Computed values

Li2Cr2O7·2H2O in Cc
functional: r2SCAN shifted to the HSE06 gap
direct absorption onset at α = 1 μm⁻¹: 4.31 eV
calculated absorption threshold measured from the band-gap energy: 0.02 eV
direct absorption onset at α = 10 μm⁻¹: 4.39 eV
coefficient of direct absorption for 589 nm light: 0.00 per μm
limiting efficiency of a 0.5-micrometre-thick solar cell based on the direct absorption spectrum: 0.0 %

RbLuMo2O8 in P-3m1
functional: r2SCAN shifted to the HSE06 gap
direct absorption onset at α = 1 μm⁻¹: 5.61 eV
calculated absorption threshold measured from the band-gap energy: 0.05 eV
direct absorption onset at α = 10 μm⁻¹: 5.69 eV
coefficient of direct absorption for 589 nm light: 0.00 per μm
limiting efficiency of a 0.5-micrometre-thick solar cell based on the direct absorption spectrum: 0.0 %

BiTa3(PO4)6 in R3
functional: r2SCAN shifted to the HSE06 gap
direct absorption onset at α = 1 μm⁻¹: 4.61 eV
calculated absorption threshold measured from the band-gap energy: 0.04 eV
direct absorption onset at α = 10 μm⁻¹: 5.26 eV
coefficient of direct absorption for 589 nm light: 0.00 per μm
limiting efficiency of a 0.5-micrometre-thick solar cell based on the direct absorption spectrum: 0.0 %

Rb3PbMg2F9 in P-3m1
functional: r2SCAN shifted to the HSE06 gap
direct absorption onset at α = 1 μm⁻¹: 6.74 eV
calculated absorption threshold measured from the band-gap energy: 0.06 eV
direct absorption onset at α = 10 μm⁻¹: 6.75 eV
coefficient of direct absorption for 589 nm light: 0.00 per μm
limiting efficiency of a 0.5-micrometre-thick solar cell based on the direct absorption spectrum: 0.0 %

RbNaMgP2O7 in Cmc21
functional: r2SCAN shifted to the HSE06 gap
direct absorption onset at α = 1 μm⁻¹: 7.50 eV
calculated absorption threshold measured from the band-gap energy: 1.54 eV
direct absorption onset at α = 10 μm⁻¹: 8.31 eV
coefficient of direct absorption for 589 nm light: 0.00 per μm
limiting efficiency of a 0.5-micrometre-thick solar cell based on the direct absorption spectrum: 0.0 %

KSbIF3 in P-1
functional: r2SCAN shifted to the HSE06 gap
direct absorption onset at α = 1 μm⁻¹: 4.20 eV
calculated absorption threshold measured from the band-gap energy: 0.06 eV
direct absorption onset at α = 10 μm⁻¹: 4.32 eV
coefficient of direct absorption for 589 nm light: 0.00 per μm
limiting efficiency of a 0.5-micrometre-thick solar cell based on the direct absorption spectrum: 0.0 %

RaTc2O8 in C2/m
functional: r2SCAN shifted to the HSE06 gap
direct absorption onset at α = 1 μm⁻¹: 4.79 eV
calculated absorption threshold measured from the band-gap energy: 0.14 eV
direct absorption onset at α = 10 μm⁻¹: 4.85 eV
coefficient of direct absorption for 589 nm light: 0.00 per μm
limiting efficiency of a 0.5-micrometre-thick solar cell based on the direct absorption spectrum: 0.0 %

C8H16BaN4O9S2 in P-1
functional: r2SCAN+rVV10 shifted to the HSE06 gap
direct absorption onset at α = 1 μm⁻¹: 4.00 eV
calculated absorption threshold measured from the band-gap energy: 0.04 eV
direct absorption onset at α = 10 μm⁻¹: 4.35 eV
coefficient of direct absorption for 589 nm light: 0.00 per μm
limiting efficiency of a 0.5-micrometre-thick solar cell based on the direct absorption spectrum: 0.0 %